According to r²SCAN+rVV10, the BaCoO2(01-12) surface (space group P3_121) has a surface energy of 0.8 J/m².
At the r²SCAN+U level, CuFeO(PO4) (space group Pnma) shows a bulk modulus of 152 GPa.